Computed values

* Cu2TlGaSe4 [I-4, tetragonal]: LDA Θ_D (elastic) 232.8 K
* Ba4MgZn3Al2 [Cm]: r2SCAN formation energy -0.2 eV atom⁻¹